First-principles data

At the r²SCAN level, K3CuSi4 (Ama2, no. 40) shows a magnetic moment of 0.00 μB per atom.
At the r2SCAN+rVV10 level, NbP (Fm-3m) shows a formation energy of -0.72 eV per atom.